| compound | symmetry | case | functional | enthalpy of formation [eV/atom] |
|---|---|---|---|---|
| Mo3Re2S10 | Cm, no. 8 | isolated sheet, 1 layer thick | rVV10 | -0.6 |